Computed values

[a mean-field microkinetic model on optB88-vdW//rev-vdW-DF2 (worse than guessing on published processes)] thermal ALD of Mo on Mo(110) using Mo(C₆H₆)(CO)₃ and (CH₃)₃CNH₂, doses: 10 Pa for 2 s then 100 Pa for 10 s, with 5 s purges (remark: this model missed its lab check; the model has no sink for the precursor's carbon, so any that stays limits growth; no growth of Mo, with solid C favoured; that may be false, as this functional puts deposition too far uphill; not yet steady): net Mo growth per cycle at 200 °C = 0.088 atoms/nm²
[a mean-field microkinetic model on optB88-vdW//rev-vdW-DF2 (worse than guessing on published processes)] thermal ALD, film: Mo₃Si, starting surface: Mo₃Si(110), Si-terminated, pulse sequence: MoI₄, Si₂Cl₆, H₂, doses: 10 Pa for 2 s then 100 Pa for 10 s then 100 Pa for 10 s, with 5 s purges (remark: this model missed its lab check; growth from the precursor alone may be false; unlimited, CVD-like growth from an endless supply of gas, with solid MoI2 favoured): net Mo growth per cycle at 200 °C = 1.9 atoms/nm², net Si growth per cycle at 200 °C = 0.64 atoms/nm²
[a mean-field microkinetic model on optB88-vdW//rev-vdW-DF2 (worse than guessing on published processes)] thermal atomic layer deposition of MoSi₂ from MoI₄ followed by SiH₃Cl on the Si-terminated (112) surface of tetragonal MoSi₂, doses: 10 Pa for 2 s then 100 Pa for 10 s, with 5 s purges (remark: this model missed its lab check; growth from the precursor alone may be false; some by-products' volatility is assumed; no growth of MoSi2, with solid MoI2 favoured; that may be false, as this functional puts deposition too far uphill; not yet steady): net Mo growth per cycle at 100 °C = 0.013 atoms/nm², net Si growth per cycle at 100 °C = -0.0057 atoms/nm², net Mo growth per cycle at 200 °C = 0.018 atoms/nm², net Si growth per cycle at 200 °C = 0.0053 atoms/nm²